1. PdCo₂Sn₄ [C2/m, No. 12]: MACE-MPA-0 (machine-learned potential) bulk modulus 100 GPa
2. Sr2Rh2GeSi [P4mm], -3% biaxial strain in the (001) plane: DFT-r2SCAN volume 24.5 Å³ per atom
3. MgZn2HgS4 [I-4]: DFT-HSE06 density 4.569 g/cm³, mean distance to the nearest neighbour 2.391 Å, lattice constant a 5.628 Å, lattice constant c 11.10 Å, mean distance from the S site to its 4 nearest neighbours 2.429 Å
4. Ba₂MnO₃ [P3̄m1, No. 164]: LDA+U net moment 0.83 μB per atom
5. Ca2Al3Ga5 [Amm2]: PET-OMAD-S (machine-learned potential) energy of formation -0.30 eV per atom
6. Hf2NbVN4 [P-1], P-1 order with 60% unlike pairs: DFT-r2SCAN energy of formation -1.55 eV per atom
7. Li₂YAsO₄ [P2/m, No. 10]: DFT-HSE06 calculated band gap 2.41 eV
8. B2NSb, sheet: DFT-r2SCAN lowest optical phonon at the zone centre (negative if imaginary) 123.4 cm⁻¹
9. Zr₂WSi₂ [P4/mbm, No. 127], +1.6% equibiaxial strain in (001): rev-vdW-DF2 volume 17.3 Å³ per atom
10. Sr₂Ca₂Ga₃GeN₄ [Pm, No. 6], with the lattice vectors of Sr₂Ca₂Si₃GeN₄: DFT-PBEsol mean distance to the nearest neighbour 1.996 Å, mean distance from the Ga site to its first shell of neighbours 1.820 Å
11. LaTlS₂ [R3̄m, No. 166]: DFT-PBEsol elastic Debye temperature 213.3 K
12. Sb₅Te₂ [I4/mmm, No. 139]: DFT (LDA) energy of formation 0.16 eV per atom
13. Fe₂Co₅Ni₅ [C2/m, No. 12], -0.5% equibiaxial strain in (010): EAM (force field) energy relative to the unstrained cell 0.250 meV/atom, mean in-plane stress, positive in tension -0.817 GPa
14. MoW₃ [Cmcm, No. 63], with the lattice vectors of MoCr₃: HLE17 density of states within about 0.2 eV of the Fermi level 0.483 states/eV per atom
15. NbW3Se6Te2 [P-6m2], +1.6% uniaxial strain along [1-100]: mBEEF density of states within about 0.4 eV of the Fermi level 0.240 states/eV per atom
16. YLuN₂ [P3̄m1, No. 164], pressurized to 12 GPa: DFT-PBEsol reflectance at 589 nm 29.20 %, refractive index at 589 nm 2.817, refractive index at 193 nm 2.421, extinction coefficient at 193 nm 1.104
17. Co4PtPd4 [I4/mmm]: DFT-PBEsol volume 12.9 Å³ per atom
18. W2RuPt [P4/mmm]: DFT-r2SCAN volume 15.0 Å³ per atom
19. LaAuIn₅ [P4/mmm, No. 123]: rev-vdW-DF2 calculated band gap 0.00 eV
20. PuO [R3̄m, No. 166], uniaxially strained by +1.6% along [11̄00]: DFT-PBEsol (remark: doubtful) density of states within about 0.4 eV of the Fermi level 1.700 states/eV per atom
21. SiGeC2 [P3m1], at 8 GPa: GFN1-xTB (tight binding) calculated band gap 2.70 eV
22. FeCuGa₂ [P4/mmm, No. 123], +2.4% [001] uniaxial strain, lateral dimensions fixed: DFT (LDA) (remark: doubtful: it relaxed to a cell whose proportions differ from the given one's by over 8%) density of states within about 0.2 eV of the Fermi level 0.657 states/eV per atom, mean Fermi velocity 3.713 10⁵ m/s, spin polarisation near the Fermi level -2.81 %, largest spin moment on one atom 0.799 μB, magnetocrystalline anisotropy (positive for an easy axis) 0.016 meV/atom, magnetocrystalline anisotropy per volume (positive for an easy axis) 0.208 MJ/m³
23. W₂S [C2/m, No. 12]: DFT-PBEsol volume 16.4 Å³ per atom
24. IrMn₈ [I4/mmm, No. 139]: HSEsol (remark: not the ground state; doubtful) calculated band gap 0.00 eV
25. BaPdGa [P2₁/c, No. 14]: HISS volume 27.7 Å³ per atom
26. Ca4FeNi2C5 [C2/m], +3% biaxial strain in the (001) plane: DFT-PBEsol (remark: not the ground state; doubtful) energy relative to the unstrained cell 8.107 meV/atom
27. MAX-phase V₂GaC: r2SCAN+D3(BJ)-ATM+SOC volume 11.7 Å³ per atom
28. In₃Ga₃S₂Te₄ [Cm, No. 8]: DFT-r2SCAN calculated smallest direct gap 1.157 eV
29. CBrAs [R3m, No. 160], -1% equibiaxial strain in (0001): GLLB-SC hole mass (harmonic mean over directions) 1.428 m_e
30. PbHg4S5 [I4/mmm]: DFT-r2SCAN density of states within about 0.2 eV of the Fermi level 0.247 states/eV per atom
31. Nb₅Te₄ [I4/m, No. 87], [001], [100] shear strain component = +3.38%: SevenNet-l3i5 (machine-learned potential) energy relative to the unstrained cell 3.666 meV/atom, shear stress 1.552 GPa
32. MoRu₄Al₃ [P4/mmm, No. 123]: DFT (LDA) energy of formation -0.53 eV per atom